Simulation summary

RuPb [Pm-3m] by sX-LDA => average Fermi velocity 9.056 10⁵ m/s
CaZnGe₂ [R3̄m] by r²SCAN+D3(BJ)+SOC (remark: doubtful) => average Fermi velocity 5.338 10⁵ m/s